Compound; Space group; Case; Theory; Remark; Result
BaCdIn3 intermetallic; I-4m2; +2% strain applied along the [100] axis; HSE06; -; calculated band gap 0.00 eV
LuCuGa; P63/mmc; -; r2SCAN; without LO-TO splitting; top optical phonon 227 cm-1